We ran r²SCAN on MgHg4S5 (I-4m2) and found that its ion-clamped dielectric constant (r²SCAN) is 8.32.
When Ba7BiCu4Ir4O24 (P42) is calculated with r2SCAN+U, the net magnetization is 0.00 μB per atom.
We ran the study of doping limits (r2SCAN, against HSE06's band edges) on TaSi₄N₇ (#216) and found that its p-type doping limit above the VBM is 0.93 eV and its n-type doping limit below the conduction band minimum is 0.39 eV.
When Pt₂SnO₆ (#162) is calculated with r2SCAN+rVV10, the modulus of rigidity (G) is 53 GPa and the Young's modulus E is 133 GPa.
When NaHg2AlTe4 (I-42m) is calculated with r2SCAN+rVV10, the net magnetization is 0.00 μB per atom.
We ran r²SCAN on a Zr₅W₃Re₄Si₆(100) slab (#38) and found that its surface energy σ is 2.89 J m-2.
When Na₂CuVO₄ (#31) is calculated with the study of doping limits (r2SCAN, against HSE06's band edges), the n-type doping limit below the conduction band minimum is 1.73 eV.
We ran r²SCAN on Ti₂Ta₂C₃ (#12) and found that its volumetric mass density is 9.69 g/cm3, its E_compound − E_competing phases is 21 meV per atom and its DOS(E_F) is 0.29 per eV per atom.
When K₃Sr₁₆Sm₅As₂S₂₂ (#12) is calculated with r2SCAN+rVV10, the V/N is 26.9 Å³/atom.
When SrGa₂(SeO₃)₄ (#2) is calculated with a fit to the RPA's screening (on r2SCAN's bands), the inverse screening radius is 1.35 Å⁻¹.
When ordered Ga₀.₅Al₀.₅Te (#140) is calculated with r2SCAN+rVV10, the V/N is 28.2 Å³/atom.
When D88 Zr₅Si₃ is calculated with r²SCAN, the formation energy from the elements is -0.87 eV atom⁻¹. In the lab, it shows a formation enthalpy of -614.2 kJ/mol (hexagonal).